First-principles data

* alpha-quartz silica, (Na$_{i}$ + B$_{Si}$) complex, charge +1, C1 symmetry, local vibrational mode: the 2nd highest of 4: r2SCAN (remark: may lie within the host's longitudinal optical band) share of the mode's kinetic energy (on the defect's B) 0.43, share of the mode's kinetic energy (on an O 1.36 Å from the defect's B) 0.21, share of the mode's kinetic energy (on an O 1.35 Å from the defect's B) 0.10, share of the mode's kinetic energy (on an O 1.39 Å from the defect's B) 0.08, angle of the motion from the c axis (for the defect's B) 77 degrees
* 4H-silicon carbide, (O$_{i}$ + C$_{i}$) complex, 4H polytype, charge +1, Cs symmetry, local vibrational mode: the highest of 4, mainly a stretch of C-C: r2SCAN share of the mode's kinetic energy (on the defect's C) 0.70, share of the mode's kinetic energy (on a C 1.43 Å from the defect's C) 0.23, share of the mode's kinetic energy (on a Si 1.72 Å from the defect's C) 0.02, share of the mode's kinetic energy (on the defect's O) 0.02, angle of the motion from the c axis (for the defect's C) 7 degrees
* silicon, (Se$_{Si}$ + N$_{Si}$) complex, charge +1, C3v symmetry, local vibrational mode: the only one, 2-fold degenerate: r2SCAN share of the mode's kinetic energy (on the defect's N) 0.79, share of the mode's kinetic energy (on a Si 1.83 Å from the defect's N, the higher in share of 2 such) 0.07, share of the mode's kinetic energy (on a Si 1.83 Å from the defect's N, the lower in share of 2 such) 0.07, share of the mode's kinetic energy (on a Si 1.84 Å from the defect's N) 0.07
* alpha-aluminum oxide [R$\bar{3}$c], (C$_{O}$ + C$_{O}$) complex, charge -2, C1 symmetry, local vibrational mode: the highest of 2 found about its light atoms, shared by the defect's C and C: r2SCAN share of the mode's kinetic energy (on the defect's C with the longer distance to its nearest Al) 0.57, share of the mode's kinetic energy (on the defect's C with the shorter distance to its nearest Al) 0.20, share of the mode's kinetic energy (on an Al 1.86 Å from the defect's C) 0.08, share of the mode's kinetic energy (on an Al 1.88 Å from the defect's C) 0.06, angle of the motion from the c axis (for the defect's C with the longer distance to its nearest Al) 52 degrees
* monoclinic hafnia [P2$_1$/c], (N$_{i}$ + Si$_{Hf}$) complex, charge -1, at a 4-fold site of O, C1 symmetry, local vibrational mode: the 2nd highest of 4: r2SCAN share of the mode's kinetic energy (on an O 1.65 Å from the defect's Si, the higher in share of 2 such) 0.40, share of the mode's kinetic energy (on the defect's Si) 0.27, share of the mode's kinetic energy (on an O 1.65 Å from the defect's Si, the lower in share of 2 such) 0.19, share of the mode's kinetic energy (on an O 1.45 Å from the defect's N) 0.02, share of the mode's kinetic energy (on the defect's N) 0.02
* beta-silicon nitride [P6$_3$/m], N$_{Si}$ center, charge -1, C1 symmetry, local vibrational mode: the 2nd highest of 2 found about its light atoms, mostly of atoms other than the defect's N, in a phonon gap: r2SCAN (remark: the defect has a further local mode, which wasn't calculated) share of the mode's kinetic energy (on an N 1.37 Å from the defect's N) 0.43, share of the mode's kinetic energy (on an N 1.33 Å from the defect's N) 0.17, share of the mode's kinetic energy (on a nearby Si) 0.14, share of the mode's kinetic energy (on the defect's N) 0.06
* gallium nitride, (H$_{i}$ + V$_{Ga}$) complex, charge -2, Cs symmetry, local vibrational mode: the 2nd highest of 4, a bend or wag of H across its bond to N: r2SCAN share of the mode's kinetic energy (on the defect's H) 0.90, share of the mode's kinetic energy (on an N 1.03 Å from the defect's H) 0.08, angle of the motion from the c axis (for the defect's H) 20 degrees